DFT results

We ran DFT-r2SCAN on Fe5Co4Al (space group P4/mmm) and found that its compression modulus is 193 GPa. We ran DFT-r2SCAN on tetragonal YHf<sub>8</sub>Ga<sub>3</sub> (space group #123) and found that its compression modulus is 102 GPa. When the FePt(100)/cubic ZnS(110) interface is calculated with r²SCAN+rVV10 with HSE06 band edges (remark: this method failed a lab check: a barrier's change between two metals on one substrate), the electron Schottky barrier is 1.31 eV and the hole Schottky barrier is 2.10 eV. We ran r²SCAN+rVV10 on ZnTe(100) covered by Ag(100) (remark: this method failed a lab check: work of separation) and found that its interfacial work of separation is 0.915 J/m2. When Pnma Sr3GeO(010) on C2/c Nb2O5(111) is calculated with r²SCAN+rVV10 with HSE06 band edges, the barrier height for holes going from Sr<sub>3</sub>GeO to Nb<sub>2</sub>O<sub>5</sub> is 4.03 eV and the barrier height for electrons going from Nb<sub>2</sub>O<sub>5</sub> to Sr<sub>3</sub>GeO is 0.579 eV. We ran r²SCAN+rVV10 on SnO(001) covered by Sr<sub>2</sub>TiO<sub>4</sub>(001) and found that its interfacial work of separation is 0.359 J/m2, its shortest distance across the interface is 3.64 angstrom and its dipole-induced potential shift at the interface is -0.206 eV. When SrGd<sub>2</sub>O<sub>4</sub>(100) covered by CdBr<sub>2</sub>(0001) [4H polytype], lattice match 2 is calculated with r²SCAN+rVV10, the interfacial work of separation is 0.250 J/m2, the shortest distance across the interface is 3.02 angstrom and the dipole-induced potential shift at the interface is 0.0993 eV. We ran r²SCAN+rVV10 on Si(111) covered by Pt<sub>2</sub>B(0001) and found that its shortest distance across the interface is 2.37 angstrom and its dipole-induced potential shift at the interface is 0.301 eV.